Simulation summary

DFT-r2SCAN run on V_N near the Al₂O₃/Al₀.₂₅Ga₀.₇₅N(0001) interface, 6.1 Å into the Al0.25Ga0.75N from interface 2, the N face, (000-1), of Al0.25Ga0.75N against Al2O3, at a site bonded to 4 Ga (remark: one site in one model; the same calculation in HSE06 missed its lab check) finished: ε(+1/-1) − E_VBM, Al₀.₂₅Ga₀.₇₅N = 2.73 eV